When tetrakis(ethylmethylamido)hafnium adsorbed on amorphous SiO2 with 4.1 Si-CH3 groups/nm² (surface cell area 1.45 nm²) is calculated with transition-state theory on ωB97M-V//r2SCAN+rVV10 (remark: not checked against measurements; one patch of a glass that a learned potential made; the slab may have a lower form), the Arrhenius activation energy of molecular desorption (250 °C) is 0.86 eV, the log10 of the rate constant of molecular desorption in s⁻¹ (150 °C) is 8.8, the log10 of the rate constant of molecular desorption in s⁻¹ (250 °C) is 10.8, the log10 of the rate constant of molecular desorption in s⁻¹ (350 °C) is 12.2 and the log10 of the rate constant of molecular desorption in s⁻¹ (450 °C) is 13.1.

We ran r2SCAN+rVV10 on H2 adsorbed on a full inhibitor layer of octylphosphonic acid (bound by OctPO3H2 → PC8H18O3* + ½ H2; 5.0 per nm²) on bare (100) face of TiN (surface cell area 1.78 nm²) (remark: this method missed its lab check on layers' densities and losses) and found that its molecular adsorption energy (negative if bound) is -0.24 eV.